Q: What does LDA give for K3BiO4 (110) (P-1, triclinic) (film thickness 7.6 Å)?
A: The calculated band gap is 1.3 eV.

Q: What does PBEsol give for UOS (100) (P4/nmm, tetragonal) (film thickness 9.4 Å)?
A: The largest spin moment on one atom is 1.748 μB.

Task: estimate the HSE06 result for BaMnP2S8 (11-20) (P-3, trigonal) (film thickness 8.7 Å).
Answer: ionization energy 6.0 eV

Q: What does r²SCAN+SOC give for a Sn dopant on a Si site (Sn_Si) (5-fold site) in Sr2Au4ZnSi3 (C222, orthorhombic) (1 of 9 replaced) (remark: doubtful: it includes the strain energy of another functional's geometry)?
A: The substitution energy is -0.2 eV.

Task: estimate the LDA result for a neutral Pb vacancy (site 6 of 6) in Pb6S2Se3Te (P3m1) (36-atom cell, from the pure elements) (remark: doubtful: it includes the strain energy of another functional's geometry).
Answer: formation energy 2.4 eV

Task: estimate the r²SCAN+rVV10 result for a Fe dopant on a vanadium site (Fe_V) in VMoO5 (P4/n, tetragonal) (1 of 4 replaced).
Answer: net spin moment of the cell 7 μB and largest spin moment on one atom 3.735 μB

Q: What does r²SCAN+SOC give for Br substituting for S in TaNb4Se2S2 (C2/m) (1 in 6) (remark: doubtful: it includes the strain energy of another functional's geometry)?
A: The substitution energy is 2.2 eV.

Q: What does HSE06 give for the (11-20) surface of Au2SnSb (R3m) (6.2 Å film)?
A: The work function is 4.5 eV.